DFT results

1. Sc6As2PS3 (space group C2/m): HSE06 hybrid DFT volume 18.7 Å³/atom
2. V3Co4Zn (space group R-3m): r²SCAN+rVV10 volume 11.7 Å³/atom
3. In2C3N6 (space group C2/m), -3% uniaxial strain along [100]: DFT (PBEsol) volume 11.5 Å³/atom
4. ordered AlP0.4As0.6 (space group #8), at 6 GPa: r²SCAN+rVV10 volume 20.4 Å³/atom